Formula & Space group & Method & Shear modulus [GPa] & Young's modulus [GPa] & expt. \\
\hline
Th-Cu-Zn compound ThCu$_{2}$Zn$_{2}$ & I4/mmm & DFT (r2SCAN) & 19 & 53 & - \\
RhTlInPb & C2221 & DFT (r2SCAN) & 24 & 63 & - \\
Cs2UO4 & I4/mmm & DFT (r2SCAN) & 24 & 62 & - \\
Cu2BeGeSe4 & I-42m & r2SCAN+rVV10 & 35 & 90 & - \\
CsSc18As12Te9 & P-62m & r2SCAN+rVV10 & 20 & 52 & - \\
tantalum sulfide (Ta$_{5}$S$_{2}$) & I4/mmm & r2SCAN+rVV10 & 64 & 161 & - \\
cesium aluminum oxide (Cs$_{3}$Al$_{11}$O$_{18}$) & P$\bar{3}$m1 & r2SCAN+rVV10 & 53 & 137 & - \\
potassium hafnium nitride (K$_{5}$Hf$_{12}$N$_{18}$) & P2/m & DFT (r2SCAN) & 72 & 181 & - \\
sodium aluminum boride (NaAlB$_{4}$) & P6/mmm & DFT (r2SCAN) & 97 & 235 & - \\
Mn2FeGa2Al & P4/nmm & DFT (r2SCAN) & 62 & 157 & - \\
MoNaO$_{24}$Y$_{12}$Zr$_{2}$ & R$\bar{3}$ & DFT (r2SCAN) & 61 & 160 & - \\
FeMg$_{4}$Mn$_{2}$NiO$_{8}$ & I4/mmm & r2SCAN+U & 100 & 250 & - \\
scandium ruthenium germanide (Sc$_{2}$RuGe$_{2}$) & C2/m & DFT (r2SCAN) & 60 & 155 & - \\
titanium oxide (TiO$_{2}$) & Fd$\bar{3}$m & DFT (r2SCAN) & 80 & 197 & TiO2 (phase not stated): Young's modulus = 290 GPa (ceramic); TiO2 (rutile, P42/mnm): shear modulus = 115 GPa \\
CoSSb & Pca2$_{1}$ & r2SCAN+rVV10 & 96 & 229 & - \\
C$_{3}$N$_{6}$Sc$_{2}$ & P6$_{3}$/mcm & DFT (r2SCAN) & 19 & 50 & - \\